Computed values

## the reaction TiBr* + H* → Ti* + HBr* on Si-terminated C49-TiSi2(021) (axes a < c < b)
harmonic transition-state theory on rev-vdW-DF2 results
remark: this method missed its lab check on barriers; only an estimate, as no saddle converged
log10 of the forward rate constant in s⁻¹ (200 °C, per site at unit coverages): -12.6
log10 of the forward rate constant in s⁻¹ (300 °C, per site at unit coverages): -8.1
log10 of the forward rate constant in s⁻¹ (400 °C, per site at unit coverages): -4.9
log10 of the backward rate constant in s⁻¹ (300 °C, per site at unit coverages): 11.9

## elementary step CHNH* + * → CH* + NH* on Ru(0001)
harmonic transition-state theory on rev-vdW-DF2 results
remark: this method missed its lab check on barriers
log10 of the forward rate constant in s⁻¹ (200 °C): 4.7
log10 of the forward rate constant in s⁻¹ (300 °C): 6.2
log10 of the forward rate constant in s⁻¹ (400 °C): 7.3
log10 of the backward rate constant in s⁻¹ (300 °C, per site at unit coverages): -2.9

## the reaction Ir(acac)3* → Ir(acac)2* + acac* on Ir(111) precovered with 1.9 acac per nm², 1.61 nm² cell, acac: acetylacetonate
harmonic transition-state theory on optB88-vdW//rev-vdW-DF2 results
remark: the same calculation in rev-vdW-DF2 missed its lab check on clean surfaces' barriers; the barrier may be too high, as the path starts above the reactants' lowest state; DFT didn't follow the whole path; may be too fast, as any rise to the separated fragments isn't counted
log10 of the forward rate constant in s⁻¹ (200 °C): -13.5
log10 of the forward rate constant in s⁻¹ (300 °C): -9.5
log10 of the forward rate constant in s⁻¹ (400 °C): -6.7
log10 of the reaction probability per collision from the gas (300 °C, if the layer doesn't block it): -17.5

## reaction RuCl4* + AlH3* → AlH3Cl* + RuCl3* on the Al-terminated RuAl(100) surface
harmonic transition-state theory on rev-vdW-DF2 results
remark: this method missed its lab check on barriers
log10 of the forward rate constant in s⁻¹ (200 °C, per site at unit coverages): 5.8
log10 of the forward rate constant in s⁻¹ (300 °C, per site at unit coverages): 7.1
log10 of the forward rate constant in s⁻¹ (400 °C, per site at unit coverages): 8.0